* rutile SnO2 in P42/mnm, Mg on Sn's site, net spin 3 μB at charge +1 and 2 μB at charge 0: r2SCAN (remark: the same atoms are lower as another defect; the spin is unsure; one charge would lose its carrier to a band; this method missed its lab check) (0/+) thermodynamic transition level above the valence band edge -0.28 eV, (0/+) thermodynamic transition level below the conduction band edge 2.06 eV
* α-GaN, substitutional manganese impurity at the gallium site paired with a substitutional fluorine impurity at the nitrogen site, net spin 4 μB at charge +2 and 5 μB at charge +1: HSE06 (+/2+) thermodynamic transition level above the valence band edge 0.72 eV, (+/2+) thermodynamic transition level below the conduction band edge 2.50 eV
* zinc-blende ZnS in No. 216, substitutional nitrogen impurity at the sulfur site, net spin 1 μB at charge +2 and 0 μB at charge +1: HISS (remark: it has rearranged away from the named sites; this method missed its lab check) (+/2+) thermodynamic transition level above the valence band edge 0.42 eV, (+/2+) thermodynamic transition level below the conduction band edge 3.50 eV
* monoclinic HfO2, substitutional yttrium impurity at the hafnium site paired with a substitutional titanium impurity at the hafnium site, in its lowest form at each charge: r2SCAN (remark: the pair may not be bound; not checked against measurements) (2-/-) thermodynamic transition level above the valence band edge 3.62 eV, linear pressure coefficient of ε(-1/-2) − E_VBM 24 meV/GPa, pressure coefficient of the (-1/-2) transition level relative to the conduction band, as depth below the CBM -19 meV/GPa